Calculated properties

Ca3 Zn1 (Cmcm), Zr_Ca (6-fold site), 1/18 substitution; r²SCAN (remark: doubtful); ΔE_sub 1.20 eV
In6AlSb7 (R3), neutral Sb vacancy (site 3 of 3), 42-atom cell; r²SCAN; average outward movement of the atoms coordinating the defect site -0.272 Å; maximum host-atom displacement 0.545 Å
Al2 Fe2 Pt1 Rh1 Ti2 (P-4m2); PBEsol; lattice parameter a 4.204 Å; c-axis length 5.946 Å
Ga1 Ge1 Pt1 (F-43m), neutral Ge_Pt, 24-atom supercell, referenced to the pure elements; PET-MAD-S 1.6 (machine-learned potential); E_f 2.05 eV
Ag2 In1 S1 Se2 (Cc); PBEsol; elastic-constant Debye temperature TD 154.2 K
rock-salt ScN (Fm-3m), Hf substituting for Sc, 12.5% Hf; PBEsol; D(E) averaged from about 0.4 eV below to about 0.4 eV above EF 0.101 states/eV per atom
ordered Zr0.5Ti0.5Te2 (P2/m), neutral V_Te (next to 2 Ti and 1 Zr), 24-atom supercell, referenced to the pure elements; HSE06+D3(BJ) (remark: doubtful: it includes the strain energy of another functional's geometry); E_f 2.79 eV
Ta1 Zn3(0001) surface (P63/mmc), thickness t = 20.0 Å; HSE06 (remark: doubtful: it includes the strain energy of another functional's geometry); γ_surf 1.84 J/m^2